Calculated properties

At the vdW-DF3-opt1 level, monoclinic ordered Ba₀.₁₂₅Sr₀.₈₇₅Si₂ (Pm) (remark: doubtful: it includes the strain energy of another functional's geometry) shows a mixing enthalpy with respect to Pnma BaSi₂ and Pnma SrSi₂ of 11.48 meV atom⁻¹.